DFT results

Formula	Symmetry	Case	Method	Average nearest-neighbor distance ⟨d_NN⟩ [Å]	Smallest first-neighbour distance of nickel [Å]	Maximum distance from Ni to its first-shell neighbors [Å]
D022 VNi₃	#139	+1.5% (001) biaxial strain, out-of-plane dimension fixed	r2SCAN	2.505	2.505	2.513